Simulation summary

We ran r2SCAN on r2SCAN+rVV10 geometries on an N atom (in C7H13N2Zr; bonded to 2 H and Zr; donating an H bond to N) of the adsorbed product of the step N-Zr(C5H5)(NMe2)2* + NH3 → N-Zr(C5H5)(NH2)(NMe2)* + HNMe2 (earlier: ZrCp(NMe2)3 binds at N-H and loses NMe2 as HNMe2) on β-Si3N4(0001) with 6.0 NH2 and 6.0 NH per nm² (coverage 0.67 per nm²) (remark: the product may have lower forms) and found that its initial-state Bader charge of N (no core hole) is -1.43 e, its Bader charge of N with the core hole (hole charge included) is -1.30 e and its adsorbate's uptake of Bader electrons in response to core ionisation (overstates the charge transfer) is 0.18.